Computed values

| Crystal | Case | Theory | Remark | Result |
|---|---|---|---|---|
| GaP (F-43m) with Cd on 3.12% of the Ga sites (7.7×10²⁰ cm⁻³) | periodic array of neutral dopants, at the undoped r2SCAN lattice, no spin-orbit coupling | LAK on r2SCAN geometries | not checked against measurements | rms hole–defect scattering matrix element of the dopant multiplied by supercell volume Ω, for q = 0.58 Å⁻¹ at 0.27 eV from the valence band maximum 87 eV Å³ |
| InAlP₂ (P-4m2) containing 1.4×10²¹ Cd atoms/cm³ in place of 12.5% of the Al atoms | non-SOC calculation, ordered alloy host at its undoped r2SCAN lattice constants, periodic neutral impurity array | LAK on r2SCAN geometries | not checked against measurements | rms hole–defect scattering matrix element of the dopant multiplied by supercell volume Ω, for q = 0.78 Å⁻¹ at 0.21 eV from the valence band maximum 70 eV Å³ |
| F-43m phase of BAs with Si-for-As substitution at 3.12% of the As positions (doping level 1.1×10²¹ cm⁻³) | without spin-orbit coupling, periodic arrangement of neutral dopant atoms, undoped bulk r2SCAN cell dimensions | LAK on r2SCAN geometries | not checked against measurements | rms hole–defect scattering matrix element of the dopant multiplied by supercell volume Ω, for q = 0.66 Å⁻¹ at 0.48 eV from the valence band maximum 43 eV Å³ |
| Be-substituted Ge (Fd-3m, dopant site fraction 3.12%, dopant density 1.4×10²¹ cm⁻³) | neutral dopants on a regular lattice, r2SCAN cell of the dopant-free crystal, SOC off, L valley used for the CBM | TASK on r2SCAN geometries | not checked against measurements | rms hole–defect scattering matrix element of the dopant multiplied by supercell volume Ω, for q = 0.78 Å⁻¹ at 0.40 eV from the valence band maximum 97 eV Å³ |
| AlP (F-43m) with Cd replacing 3.12% of the Al atoms (7.6×10²⁰ cm⁻³) | without spin-orbit coupling, periodic arrangement of neutral dopant atoms, undoped bulk r2SCAN cell dimensions | TASK on r2SCAN geometries | not checked against measurements | rms hole–defect scattering matrix element of the dopant multiplied by supercell volume Ω, for q = 0.57 Å⁻¹ at 0.15 eV from the valence band maximum 100 eV Å³ |
| InSb (F-43m) with Si on 3.12% of the Sb sites (4.5×10²⁰ cm⁻³) | periodic array of neutral dopants, at the undoped r2SCAN+rVV10 lattice, no spin-orbit coupling | TASK on r2SCAN geometries | not checked against measurements | rms hole–defect scattering matrix element of the dopant multiplied by supercell volume Ω, for q = 0.48 Å⁻¹ at 0.25 eV from the valence band maximum 32 eV Å³ |
| ZnSe (F-43m) with Li on 1.56% of the Zn sites (3.4×10²⁰ cm⁻³) | periodic array of neutral dopants, at the undoped r2SCAN lattice, no spin-orbit coupling | LAK on r2SCAN geometries | not checked against measurements | rms hole–defect scattering matrix element of the dopant multiplied by supercell volume Ω, for q = 0.48 Å⁻¹ at 0.13 eV from the valence band maximum 25 eV Å³ |
| C_P-doped InAlP₂ (P-4m2) at 3.12% site fraction, 6.8×10²⁰ C/cm³ | non-SOC calculation, ordered alloy host at its undoped r2SCAN lattice constants, periodic neutral impurity array | HSE06 on r2SCAN geometries | not checked against measurements | rms hole–defect scattering matrix element of the dopant multiplied by supercell volume Ω, for q = 0.55 Å⁻¹ at 0.19 eV from the valence band maximum 31 eV Å³ |